Computed values

* ordered InTe0.5Se0.5 (space group Cm): PBE+D3(BJ) mean interatomic distance between tellurium and its 3 nearest neighbouring atoms 2.842 Å
* LiZnPTe3Se (space group P1): DFT (PBEsol) (remark: doubtful: the cells may differ in a second way, such as a distortion that only some of them made, so their differences needn't come from the stated change) mean interatomic distance between tellurium and its 3 nearest neighbouring atoms 2.653 Å
* SnGeSb4Te2S6 (space group Cm): rev-vdW-DF2 mean interatomic distance between tellurium and its 3 nearest neighbouring atoms 2.921 Å, mean interatomic distance between sulfur and its 3 nearest neighbouring atoms 2.744 Å
* Pd4Te3SeS4 (space group P1): DFT (PBEsol) mean interatomic distance between tellurium and its 3 nearest neighbouring atoms 2.534 Å
* Sc2Ge2Sb2Te3Se5 (space group Pm): rev-vdW-DF2 mean interatomic distance between tellurium and its 3 nearest neighbouring atoms 2.888 Å, mean interatomic distance between selenium and its 3 nearest neighbouring atoms 2.732 Å
* Bi3SbS2Te4 (space group Cm): r²SCAN+D3(BJ) mean interatomic distance between tellurium and its 3 nearest neighbouring atoms 3.059 Å
* Bi2Sb2Se3TeS2 (space group Cm): PBE+D3(BJ) mean interatomic distance between tellurium and its 3 nearest neighbouring atoms 3.067 Å, mean interatomic distance between sulfur and its 3 nearest neighbouring atoms 2.856 Å
* Au2PTe3I2 (space group Pm): DFT (PBE) mean interatomic distance between tellurium and its 3 nearest neighbouring atoms 2.724 Å, mean interatomic distance between phosphorus and its 3 nearest neighbouring atoms 2.494 Å
* Sn2Ge2Se2TeS (space group Pm): rVV10 mean interatomic distance between tellurium and its 3 nearest neighbouring atoms 2.989 Å, mean interatomic distance between sulfur and its 3 nearest neighbouring atoms 2.528 Å
* Hf2ZrS4Te2 (space group C2/m): PBE+D3(BJ) mean interatomic distance between tellurium and its 3 nearest neighbouring atoms 2.888 Å
* WMoSTe2Se (space group Pmn21): PBE+D3(BJ) mean interatomic distance between tellurium and its 3 nearest neighbouring atoms 2.726 Å
* Bi2Sb2STe4Se (space group Cm): PBE+D3(BJ) mean interatomic distance between tellurium and its 3 nearest neighbouring atoms 3.045 Å, mean interatomic distance between selenium and its 3 nearest neighbouring atoms 2.849 Å